{"compound": "MnFeAl2", "space_group": "P4/mmm, #123", "method": "r2SCAN meta-GGA", "principal component of the electric field gradient at the manganese site [×10²¹ V/m²]": 5.35, "asymmetry parameter η of the Mn EFG tensor": 0.00, "Mn NQCC (absolute value) [MHz]": 42.7, "Mn NQR frequency ν_NQR (highest line) [MHz]": 12.8, "principal component of the electric field gradient at the iron site [×10²¹ V/m²]": 2.38, "asymmetry parameter η of the Fe EFG tensor": 0.00}
{"compound": "BiInGeO5", "space_group": "C2/c", "method": "r2SCAN meta-GGA", "principal component of the electric field gradient at the bismuth site [×10²¹ V/m²]": -65.2, "asymmetry parameter η of the Bi EFG tensor": 0.66, "Bi NQCC (absolute value) [MHz]": 666, "Bi NQR frequency ν_NQR (highest line) [MHz]": 107, "principal component of the electric field gradient at the indium site [×10²¹ V/m²]": -19.0, "asymmetry parameter η of the In EFG tensor": 0.86}
{"compound": "K2PbNiF6", "space_group": "Pmmn, #59", "method": "r²SCAN+U", "principal component of the electric field gradient at the potassium site [×10²¹ V/m²]": 1.49, "asymmetry parameter η of the K EFG tensor": 0.76, "K NQCC (absolute value) [MHz]": 2.18, "K NQR frequency ν_NQR (highest line) [MHz]": 1.19, "principal component of the electric field gradient at the lead site [×10²¹ V/m²]": -9.14, "asymmetry parameter η of the Pb EFG tensor": 0.88}
{"compound": "Tl2ZnMnF6", "space_group": "Fm-3m", "method": "r²SCAN+U", "principal component of the electric field gradient at the thallium site [×10²¹ V/m²]": 0.00, "principal component of the electric field gradient at the zinc site [×10²¹ V/m²]": 0.005, "asymmetry parameter η of the Zn EFG tensor": 0.00, "Zn NQCC (absolute value) [MHz]": 0.015, "Zn NQR frequency ν_NQR (highest line) [MHz]": 0.004, "principal component of the electric field gradient at the manganese site [×10²¹ V/m²]": 0.011}
{"compound": "Rb6Si2OS6", "space_group": "P21/c", "method": "r²SCAN+rVV10", "principal component of the electric field gradient at the silicon site [×10²¹ V/m²]": 0.85, "asymmetry parameter η of the Si EFG tensor": 0.20, "principal component of the electric field gradient at the oxygen site [×10²¹ V/m²]": 9.85, "asymmetry parameter η of the O EFG tensor": 0.11, "O NQCC (absolute value) [MHz]": 6.09, "O NQR frequency ν_NQR (highest line) [MHz]": 1.82}
{"compound": "RhPt3", "space_group": "Pm-3m, #221", "method": "r2SCAN meta-GGA", "principal component of the electric field gradient at the rhodium site [×10²¹ V/m²]": 0.00}
{"compound": "Sc4SnCSb", "space_group": "Cmcm, #63", "method": "r2SCAN meta-GGA", "principal component of the electric field gradient at the tin site [×10²¹ V/m²]": -4.67, "asymmetry parameter η of the Sn EFG tensor": 0.02, "principal component of the electric field gradient at the carbon site [×10²¹ V/m²]": 0.49, "asymmetry parameter η of the C EFG tensor": 0.01, "principal component of the electric field gradient at the antimony site [×10²¹ V/m²]": -5.85, "asymmetry parameter η of the Sb EFG tensor": 0.03}
{"compound": "In2ZrBr4Cl2", "space_group": "C2/m, #12", "method": "r²SCAN+rVV10", "principal component of the electric field gradient at the indium site [×10²¹ V/m²]": -1.47, "asymmetry parameter η of the In EFG tensor": 0.21, "In NQCC (absolute value) [MHz]": 27.5, "In NQR frequency ν_NQR (highest line) [MHz]": 4.56, "principal component of the electric field gradient at the zirconium site [×10²¹ V/m²]": -6.00, "asymmetry parameter η of the Zr EFG tensor": 0.20}
{"compound": "NaCdScF6", "space_group": "P42nm, #102", "method": "r2SCAN meta-GGA", "principal component of the electric field gradient at the sodium site [×10²¹ V/m²]": 0.57, "asymmetry parameter η of the Na EFG tensor": 0.87, "Na NQCC (absolute value) [MHz]": 1.44, "Na NQR frequency ν_NQR (highest line) [MHz]": 0.804, "principal component of the electric field gradient at the cadmium site [×10²¹ V/m²]": 4.52, "asymmetry parameter η of the Cd EFG tensor": 0.07}
{"compound": "K2NaPaO4", "space_group": "P2/m, #10", "method": "r2SCAN meta-GGA", "principal component of the electric field gradient at the sodium site [×10²¹ V/m²]": -0.97, "asymmetry parameter η of the Na EFG tensor": 0.80, "Na NQCC (absolute value) [MHz]": 2.43, "Na NQR frequency ν_NQR (highest line) [MHz]": 1.34, "principal component of the electric field gradient at the protactinium site [×10²¹ V/m²]": 51.5, "asymmetry parameter η of the Pa EFG tensor": 0.46}
{"compound": "La2Ru2Ir3B4", "space_group": "Fmmm", "method": "r2SCAN meta-GGA", "principal component of the electric field gradient at the lanthanum site [×10²¹ V/m²]": 21.9, "asymmetry parameter η of the La EFG tensor": 0.95, "La NQCC (absolute value) [MHz]": 109, "La NQR frequency ν_NQR (highest line) [MHz]": 21.1, "principal component of the electric field gradient at the ruthenium site [×10²¹ V/m²]": 7.17, "asymmetry parameter η of the Ru EFG tensor": 0.29}
{"compound": "AgZnF5", "space_group": "P-1, #2", "method": "r2SCAN meta-GGA", "principal component of the electric field gradient at the zinc site [×10²¹ V/m²]": 4.01, "asymmetry parameter η of the Zn EFG tensor": 0.45, "Zn NQCC (absolute value) [MHz]": 11.8, "Zn NQR frequency ν_NQR (highest line) [MHz]": 3.42}